{"formula": "unsupported 8-cation-layer (101) slab cleaved from ferroelectric o-HfO2 (Pca21)", "case": "polar c axis, 1 O replaced with F (2 F per O) on each face of a 36 Å² surface cell", "xc": "r2SCAN+rVV10", "remark": "not checked against measurements; it may have no barrier to the lower form; only metastable", "mean cation Bader charge in cation layer 1 (counted from the polarization's positive face) [e]": 2.65, "mean cation Bader charge in cation layer 2 (counted from the polarization's positive face) [e]": 2.65, "mean cation Bader charge in cation layer 3 (counted from the polarization's positive face) [e]": 2.66, "mean cation Bader charge in cation layer 4 (counted from the polarization's positive face) [e]": 2.66, "mean cation Bader charge in cation layer 5 (counted from the polarization's positive face) [e]": 2.66, "mean cation Bader charge in cation layer 6 (counted from the polarization's positive face) [e]": 2.67}